Formula & Case & Theory & Remark & Result \\
\hline
layered hexagonal (held flat) AlN with Hf on 6.25% of the cation sites and compensating vacancies on 2.08% of the cation sites & clamped to the wurtzite phase's (0001) plane at -2% biaxial strain, one quasi-random Al44Hf3N48 cell & r²SCAN & not checked against measurements & lattice constant a 3.079 Å; lattice constant c 4.648 Å \\
zinc blende AlN with Ca on 6.25% of the cation sites and compensating vacancies on 2.08% of the N sites & stress-free, one quasi-random Al45Ca3N47 cell & DFT-LDA & not checked against measurements & lattice constant a 4.389 Å \\
In-substituted GaN in the layered hexagonal phase, kept flat, with In at 16.7% cation-site occupancy & Ga40In8N48 SQS supercell, one configuration, coherent with wurtzite (0001) at 0% biaxial strain & r²SCAN & not checked against measurements & lattice constant a 3.244 Å; lattice constant c 5.253 Å \\
perovskite-type SrZrO3 incorporating 2 H in the interstices and 1 vacancy on the Sr sublattice per 8 formula units & most stable configuration found, stress-free, Pm symmetry, pseudocubic setting (a ≤ b ≤ c) & r2SCAN+rVV10 & not checked against measurements & a 4.068 Å; b-axis lattice constant 4.103 Å; lattice parameter c 4.129 Å; V/Z 68.93 Å³; ⟨B–X–B⟩ angle (B = octahedral cation, X = bridging anion) 155.0 °; maximum deviation of the cell angles from 90° 0.3 ° \\
sphalerite-type GaN with Mg and Mo occupying 6.25% and 2.08% of the cation sublattice, respectively & σ = 0, single SQS configuration, Ga44Mg3MoN48 & GGA-PBEsol & not checked against measurements & lattice constant a 4.517 Å \\
(001)-stacked superlattice of perovskite-structured BaTiO3 and BaSnO3 & 3 and 1 cation planes in turn, stress-free, space group Amm2, pseudocubic axes a ≤ b & DFT-LDA & not checked against measurements; its symmetry isn't settled & a 4.006 Å; b-axis lattice constant 4.006 Å; lattice parameter c 3.954 Å; V/Z 63.47 Å³; ⟨B–X–B⟩ angle (B = octahedral cation, X = bridging anion) 174.5 °; maximum deviation of the cell angles from 90° 0.2 ° \\
layered hexagonal phase of AlN containing indium at 4.17% and lutetium at 4.17% of the cation sites, constrained to stay flat & σ = 0, single SQS configuration, Al44In2Lu2N48 & r²SCAN & not checked against measurements & lattice constant a 3.336 Å; lattice constant c 4.226 Å \\
layered hexagonal phase of AlN containing magnesium at 16.7% and germanium at 16.7% of the cation sites, constrained to stay flat & σ = 0, single SQS configuration, Al32Mg8Ge8N48 & DFT-LDA & not checked against measurements & lattice constant a 3.317 Å; lattice constant c 4.190 Å \\
rs-ZnO with 16.7 cation% Li and 16.7 cation% Sc & σ = 0, single SQS configuration, Zn32Li8Sc8O48 & GGA-PBEsol & not checked against measurements & lattice constant a 4.273 Å \\
Pb-substituted perovskite SrTiO3 (4 Pb on Sr sites per 8 formula units) & one special quasirandom structure relaxed to zero stress, space group P42mc, pseudocubic a ≤ b ≤ c & DFT-LDA & not checked against measurements & a 3.862 Å; b-axis lattice constant 3.862 Å; lattice parameter c 3.933 Å; V/Z 58.64 Å³; ⟨B–X–B⟩ angle (B = octahedral cation, X = bridging anion) 170.3 ° \\
layered hexagonal phase of AlN containing magnesium at 8.33% and hafnium at 8.33% of the cation sites, constrained to stay flat & Al40Mg4Hf4N48 SQS supercell, one configuration, coherent with wurtzite (0001) at -2% biaxial strain & GGA-PBEsol & not checked against measurements & lattice constant a 3.116 Å; lattice constant c 4.581 Å \\
Zn-alloyed rock-salt CaO containing 1 Zn in place of Ca per 16 formula units & stress-free, space group Im-3m, pseudocubic axes a ≤ b ≤ c & GGA-PBEsol & not checked against measurements; functionals give different space groups & a 4.735 Å; b-axis lattice constant 4.735 Å; lattice parameter c 4.735 Å; V/Z 26.54 Å³ \\
PbTiO3 (perovskite) & (111) film strained biaxially by -2%, Cm symmetry, apc ≤ bpc ≤ cpc & DFT-LDA & not checked against measurements; functionals give different space groups; one mode may be slightly unstable & a 3.884 Å; b-axis lattice constant 3.884 Å; lattice parameter c 3.895 Å; V/Z 58.72 Å³; ⟨B–X–B⟩ angle (B = octahedral cation, X = bridging anion) 169.3 °; maximum deviation of the cell angles from 90° 1.3 ° \\
Cd-substituted perovskite BaZrO3 (1 Cd on Ba sites per 8 formula units) & relaxed to zero stress, space group Pm, pseudocubic lattice a ≤ b ≤ c & DFT-LDA & not checked against measurements & a 4.122 Å; b-axis lattice constant 4.136 Å; lattice parameter c 4.137 Å; V/Z 70.52 Å³; ⟨B–X–B⟩ angle (B = octahedral cation, X = bridging anion) 164.7 °; maximum deviation of the cell angles from 90° 0.3 ° \\
zinc blende GaN with Be on 4.17% of the cation sites and Ge on 4.17% of the cation sites & stress-free, one quasi-random Ga44Be2Ge2N48 cell & GGA-PBEsol & not checked against measurements & lattice constant a 4.476 Å \\
Y-substituted AlN in the layered hexagonal phase, kept flat, with Y at 8.33% cation-site occupancy & Al44Y4N48 SQS supercell, one configuration, coherent with wurtzite (0001) at -2% biaxial strain & GGA-PBEsol & not checked against measurements & lattice constant a 3.111 Å; lattice constant c 4.637 Å \\
rs-GaN with 12.5 cation% Ca and 12.5 cation% Sn & σ = 0, single SQS configuration, Ga36Ca6Sn6N48 & GGA-PBEsol & not checked against measurements & lattice constant a 4.436 Å \\
Pca2_1 ZrO2:(La,Sc) with 6.25% La and 6.25% Sc on the cation sublattice and 3.12% charge-compensating V_O on the O sublattice & σ = 0, single SQS configuration, Zr28La2Sc2O62 & HSE & not checked against measurements; a more distorted form of the stress-free polar phase is lower & lattice constant a 5.285 Å; b lattice parameter 5.085 Å; lattice constant c 5.139 Å \\
sphalerite-type AlN with B and Gd occupying 16.7% and 16.7% of the cation sublattice, respectively & σ = 0, single SQS configuration, Al32B8Gd8N48 & DFT-LDA & not checked against measurements & lattice constant a 4.391 Å \\
polar orthorhombic (Pca21) Hf0.5Zr0.5O2 with Sr on 6.25% of the cation sites and compensating vacancies on 3.12% of the O sites & (001) epitaxial film, +2% biaxial strain, alloy modeled by one Hf15Zr15Sr2O62 SQS & GGA-PBEsol & not checked against measurements & lattice constant a 5.371 Å; b lattice parameter 5.141 Å; lattice constant c 5.045 Å \\
rs-GaN with 4.17 cation% Be and 4.17 cation% Si & σ = 0, single SQS configuration, Ga44Be2Si2N48 & r²SCAN & not checked against measurements & lattice constant a 4.205 Å \\
Hf0.5Zr0.5O2:(Al,H) in the polar Pca2₁ phase, 6.25% cation-site Al and 3.12% anion-site H & σ = 0, single SQS configuration, Hf15Zr15Al2O62H2 & GGA-PBEsol & not checked against measurements & lattice constant a 5.242 Å; b lattice parameter 5.009 Å; lattice constant c 5.031 Å \\
anatase TiO2 with 3 V for Ti and 1 Li for Ti in 16 formula units & lowest arrangement found, stress-free, space group P1, the ideal anatase cell's axes a ≤ b & DFT-LDA & not checked against measurements & a 3.729 Å; b-axis lattice constant 3.750 Å; lattice parameter c 9.344 Å; V/Z 32.67 Å³; maximum deviation of the cell angles from 90° 0.5 ° \\
layered hexagonal (held flat) AlN with Mg on 16.7% of the cation sites and Ti on 16.7% of the cation sites & clamped to the wurtzite phase's (0001) plane at -2% biaxial strain, one quasi-random Al32Mg8Ti8N48 cell & r²SCAN & not checked against measurements & lattice constant a 3.126 Å; lattice constant c 4.530 Å \\
sphalerite-type GaN with Sr and Ti occupying 4.17% and 4.17% of the cation sublattice, respectively & σ = 0, single SQS configuration, Ga44Sr2Ti2N48 & DFT-LDA & not checked against measurements & lattice constant a 4.501 Å \\
layered hexagonal phase of GaN containing strontium at 8.33% and germanium at 8.33% of the cation sites, constrained to stay flat & σ = 0, single SQS configuration, Ga40Sr4Ge4N48 & r2SCAN+rVV10 & not checked against measurements & lattice constant a 3.394 Å; lattice constant c 4.670 Å \\
layered hexagonal phase of GaN containing zinc at 16.7% and tin at 16.7% of the cation sites, constrained to stay flat & σ = 0, single SQS configuration, Ga32Zn8Sn8N48 & GGA-PBEsol & not checked against measurements & lattice constant a 3.373 Å; lattice constant c 4.813 Å \\
Hf0.5Zr0.5O2:(Sc,H) in the polar Pca2₁ phase, 3.12% cation-site Sc and 1.56% anion-site H & σ = 0, single SQS configuration, Zr16Hf15ScO63H & HSE & not checked against measurements & lattice constant a 5.251 Å; b lattice parameter 5.044 Å; lattice constant c 5.074 Å \\
wurtzite GaN with Sr on 4.17% of the cation sites and Ge on 4.17% of the cation sites & stress-free, one quasi-random Ga44Sr2Ge2N48 cell & r²SCAN & not checked against measurements & lattice constant a 3.213 Å; lattice constant c 5.226 Å \\
rutile TiO2 with 1 Zn for Ti and 2 Sb for Ti in 16 formula units & lowest arrangement found, stress-free, space group Fmm2, the ideal rutile cell's axes a ≤ b & DFT-LDA & not checked against measurements; the rutile cell can't hold a distortion that may lower it & a 4.577 Å; b-axis lattice constant 4.577 Å; lattice parameter c 2.948 Å; V/Z 30.87 Å³; maximum deviation of the cell angles from 90° 0.2 ° \\
Ca/Nb co-substituted Pca2₁ HfO2 (Ca on 6.25% of cation sites, Nb on 12.5% of cation sites) & σ = 0, single SQS configuration, Hf26Nb4Ca2O64 & r²SCAN & not checked against measurements & lattice constant a 5.254 Å; b lattice parameter 5.027 Å; lattice constant c 5.078 Å \\
As-doped wurtzite Al0.67Sc0.33N (8.33% anion substitution) & σ = 0, single SQS configuration, Al32Sc16N44As4 & r2SCAN+rVV10 & not checked against measurements & lattice constant a 3.322 Å; lattice constant c 5.124 Å \\